{"formula": "Ba2SiGeO6", "sg": "P21", "xc": "PBEsol", "mean Si-site bond distance (CN = 5) [Å]": 1.903}